Calculated properties

## rubidium hydroxide (RbOH) in Cmcm, #63
LDA results
calculated bandgap energy: 3.3 eV

## Ge₂As₂STe₄ in R3m, #160, (0001)-plane biaxial strain: -1%
HSE06 results
calculated bandgap energy: 0.5 eV

## In5Al3N8 in P3m1
r2SCAN+rVV10 results
calculated bandgap energy: 0.9 eV

## Tl₃SbS₃ in R3m, #160
PBE results
calculated bandgap energy: 1.6 eV
measured: band gap 1.48 eV (direct)